DFT results

crystal; symmetry; functional; crystallographic density D_x [g/cm^3]; mean distance to the closest neighbouring atom [Å]; a [Å]; lattice constant b [Å]; lattice parameter c [Å]; angle between the a and c axes of the conventional cell [°]
S4SeSn4Te3; Pm, #6; r2SCAN+D3(BJ); 5.418; 2.683; 6.624; 3.853; 12.79; 91.45